Computed values

formula & space group & case & theory & remark & calculated band gap [eV] \\
\hline
Ga$_{13}$C$_2$ (gallium carbide) & R$\bar{3}$m & - & HSE06 & - & 0.00 \\
ordered Hf$_{0.2}$Zr$_{0.8}$Zn & P4/mmm & ε = +1.6% along [100], all other strain components zero & HSE06 & - & 0.00 \\
Ti$_5$P$_6$ (titanium phosphide) & Cmmm & - & r2SCAN & - & 0.00 \\
intermetallic TaAuCu & P4/nmm & - & r2SCAN & - & 0.00 \\
Mg2TiO4 & Imma & at 16 GPa & HSE06 & - & 5.24 \\
Sc6LuGaO & F-43m & on the lattice of Y6LuGaO & HSE06 & - & 0.00 \\
intermetallic Sr$_6$ZnAl & Cmmm & - & HSEsol & - & 0.00 \\
intermetallic FeCo$_8$ & I4/mmm & - & HSE06 & - & 0.00 \\
intermetallic Hf$_3$Pt & Pm$\bar{3}$n & - & sX-LDA & - & 0.00 \\
intermetallic MnFe & Cmmm & (010) biaxial strain, ε$_∥$ = +2.4%, ε$_⊥$ = 0 & r2SCAN & doubtful: it relaxed to a cell whose proportions differ from the given one's by over 8% & 0.00 \\
PuPd$_2$Si$_2$ (plutonium palladium silicide) & I4/mmm & under biaxial strain of +1.6% in the (110) plane & HSE06 & - & 0.00 \\
LaIrAg & Imma & on the lattice of LaIrCu & HISS+SOC & - & 0.00 \\